crystal	space group	theory	result
cubic BiPdNd	F-43m	r2SCAN+rVV10	⟨q_Bader⟩(Nd) 1.55 e; ⟨q_Bader⟩(Pd) -0.95 e; ⟨q_Bader⟩(Bi) -0.60 e
trigonal Pu2CrBa3O9	P3m1	r2SCAN+U	site-resolved magnetic moment (Cr) -2.43 μ_B
monoclinic GaBiLi4O6	C2	r2SCAN meta-GGA	theoretical minimum direct energy gap 2.90 eV; theoretical band gap in the presence of spin-orbit coupling 2.79 eV
tetragonal IrCa2	I4/mcm	r2SCAN meta-GGA	⟨q_Bader⟩(Ca) 1.18 e; ⟨q_Bader⟩(Ir) -2.35 e
rhombohedral Ni3PoO6	R3	r2SCAN+U	⟨q_Bader⟩(Ni) 1.36 e; ⟨q_Bader⟩(Po) 2.87 e; ⟨q_Bader⟩(O) -1.16 e
monoclinic Pb3Pd5	C2/c	r2SCAN meta-GGA	N(EF) 0.54 per eV per atom
Hf2FeB2	Cmmm	r2SCAN meta-GGA	5d-projected electron count per Hf site in the occupied bands 3.0; occupied Hf 5d band centre relative to EF -2.68 eV; 3d-projected electron count per Fe site in the occupied bands 6.8; occupied Fe 3d band centre relative to EF -1.70 eV; 2p-projected electron count per B site in the occupied bands 2.6; occupied B 2p band centre relative to EF -3.73 eV
trigonal Ru3Ba6O12Cl2	P-3m1	r2SCAN meta-GGA	3p-projected electron count per Cl site in the occupied bands 5.8; VBM-referenced center of mass of the occupied Cl 3p partial DOS -3.65 eV